{"compound": "FeTa4Se4", "space_group": "Pbam, orthorhombic", "method": "r2SCAN+rVV10", "E_f [eV atom⁻¹]": -0.68}
{"compound": "RbNaCoBr4", "space_group": "P2_1/m, monoclinic", "method": "r2SCAN+U+rVV10", "E_f [eV atom⁻¹]": -1.36}